Computed values

crystal; symmetry; theory; result
Fe2Pd3Al6; P-3m1; r2SCAN; formation energy from the elements -0.6 eV/atom
Be2As2O7; P-1; r2SCAN; high-frequency dielectric constant ε∞ (r2SCAN) 3.70
Mn3Ru3Sn2; P-6m2; r2SCAN; "maximum on-site magnetic moment 3.66 μ_B; volume magnetization μ0M 0.00 T; spin polarization ratio at the Fermi energy (absolute value) 0.00 %; FM stabilisation energy against the most favourable competing order -75 meV per magnetic atom"
WNi3Cu2; Pmmn; r2SCAN; atomic volume 12 Å³ per atom
MoRu3P2; Pmc21; r2SCAN; total magnetic moment per atom 0.0 μB/atom
In2RuO6; P321; r2SCAN; atomic volume 12 Å³ per atom
MgAlSb; R-3m; r2SCAN+rVV10; atomic volume 25 Å³ per atom
NaAuHfO3; C2/m; r2SCAN; atomic volume 14 Å³ per atom
LiBeSbO4; Pnma; HSE06; calculated lowest direct bandgap 4.29 eV
V2MoO8; P21/m; HSE06; calculated lowest direct bandgap 2.99 eV
Ni2InAlO5; Pmma; r2SCAN+U; "maximum on-site magnetic moment 1.70 μ_B; volume magnetization μ0M 0.00 T; FM stabilisation energy against the most favourable competing order -77 meV per magnetic atom"
In10SnS14; Pm; r2SCAN+rVV10; total magnetic moment per atom 0.0 μB/atom
Cu3GeO5; P-1; HSE06; atomic volume 11 Å³ per atom
MnScCr2Te6; P-31m; r2SCANh; formation energy from the elements -0.7 eV/atom
Bi6Po2Te4Se3; C2/m; r2SCAN+D4; total magnetic moment per atom 0.0 μB/atom
MgMn3Ni4Sb4; P-43m; r2SCAN; calculated band gap 0.0 eV